First-principles data

Formula	Symmetry	Case	Method	Remark	Result
Si(111) slab with every first-layer Si terminated by a single CH₃	-	C atom (in C2H4; bonded to 2 H and C, and to Si of the surface) of reacted C2H4 (turned into C3H7 (with CH3 from the slab, on Si)), θ = 0.87 nm⁻²	PBEsol ΔSCF on r2SCAN+rVV10 geometries	other products may be lower	core-level C 1s binding energy (from the vacuum level of the adsorbate-free surface, calibrated to one measured line) 288.08 eV
otherwise bare Ge(001)-(2×1)	-	reaction PH* → P* + H* (decomposition of an adsorbed fragment; the group's H moves to a surface Ge atom that is two bonds from its site) bridging the two atoms of one dimer (Ge and Ge), 2.56 nm² simulation cell	r2SCAN+rVV10	this method missed its lab check on barriers; other bonds change too; the surface rearranged as it relaxed	activation barrier 1.24 eV; reverse barrier 0.61 eV
HfZrO₄	Pc	tungsten–hydrogen defect pair (W_Hf–Hᵢ), polar orthorhombic phase, Hf and Zr in alternate (001) planes, charge +1, spin 1, about C1 symmetry, nucleus: Hf with 7 O at 2.04 to 2.24 Å, 3.42 Å from the atom with the most spin	PBEsol on HSE06 geometries	hardly checked against measurements for such a metal; the isotropic part lacks core polarization	isotropic ¹⁷⁷Hf hyperfine coupling a 11.1 MHz; axial ¹⁷⁷Hf hyperfine coupling b (A∥ = a + 2b) 0.47 MHz
transition state of the gas-phase reaction Ru(dmpd)2 + SiH(NH2)3 → RuH(dmpd) + Si(NH2)3(CH(C(CH2)(CH3))2)	-	singlet path; second reactant: a molecular model of a hydride on nitride; surface modeled: silicon nitride; dmpd: 2,4-dimethylpentadienyl	ωB97X-D3(BJ)	another of the model's groups binds in the highest saddle, which may lie too low	Ru-C distance (breaking bond) 2.29 Å; Ru-C Mayer bond order (breaking bond) 0.62; Si-H distance (breaking bond) 1.89 Å; Si-H Mayer bond order (breaking bond) 0.39; Ru-H distance (forming bond) 1.61 Å; Ru-H Mayer bond order (forming bond) 0.54